Computed values

[DD-PBE0 on HSE06 geometries] α-GaN, In-Be pair (InGa–BeGa), charge 0, spin 1/2, about C1 symmetry, nucleus: Ga with 4 N at 1.93 to 1.95 Å, 1.94 Å from the atom with the most spin: ⁶⁹Ga quadrupole coupling constant = 14.0 MHz, Voronoi spin population of the atom = -0.005 electrons